Computed values

- V4Mo5 (I4/mmm), (110) surface, 19.4 Å film: PBEsol theoretical Eg 0.00 eV
- PbCdSn2SeS3 (Cm): CAM-B3LYP theoretical Eg 3.07 eV
- rubidium gold oxide RbAuO (I4/mmm): HSE06 theoretical Eg 2.69 eV
- Ba2HfO4 (I4/mmm): PBE0@PBE theoretical Eg 5.74 eV
- In3Te (Pnma), (001) surface, 16.1 Å film: HSE06 theoretical Eg 0.00 eV
- Ca2PbI6 (P-31m), sheet, 3 layers: HSE06+D3 theoretical Eg 4.14 eV
- silver aluminum telluride AgAlTe2 (P-4m2): HSE06 theoretical Eg 1.47 eV; vs expt.: AgAlTe2 (chalcopyrite, I-42d): band gap 2.2 eV
- cesium sodium vanadium oxide Cs2NaVO4 (P2_1/m), (010) slab, 6.1 Å thick: HSE06 theoretical Eg 4.69 eV
- strontium tin telluride SrSn2Te3 (Pmc2_1), (110) slab, 4.0 Å thick: HSE06 theoretical Eg 1.83 eV
- calcium hafnium sulfide Ca6HfS8 (Fm-3m): GW (G₀W₀@r²SCAN) theoretical Eg 4.15 eV
- NbNiSi (P4/nmm), (100) surface, 3.5 Å film: LDA theoretical Eg 0.00 eV
- rubidium potassium silver arsenide RbKAgAs (P2_1/m): CAM-B3LYP theoretical Eg 4.10 eV